* monoclinic Ga₃AlP₂As₂ (Cm, No. 8): PW91 (remark: doubtful: it includes the strain energy of another functional's geometry) formation energy -0.42 eV per atom